Calculated properties

Crystal; Space group; Functional; Remark; Result
BaIn2Sb2; P63/mmc; r²SCAN+rVV10; -; "width of the hyperbolic range of photon energy 0.00 eV; chroma C* 6; lightness L* 74; redness a* 0.00; yellowness b* -6; share of sunlight that a flat surface absorbs 57 %"
CeTh2O6; Immm; r2SCAN; -; "mean lattice thermal conductivity with one isotope of each element at 300 K by the Boltzmann equation in r2SCAN 9.80 W/(m K); share of the heat-carrying phonons' scattering that is by four-phonon collisions at 300 K by the Boltzmann equation in r2SCAN 4 %"
antimony selenobromide; Pnma; r2SCAN; -; mean electron effective mass 0.44 m_e
tetragonal lead tin fluoride; -; r²SCAN+rVV10; without LO-TO splitting; highest zone-center phonon frequency 438 cm-1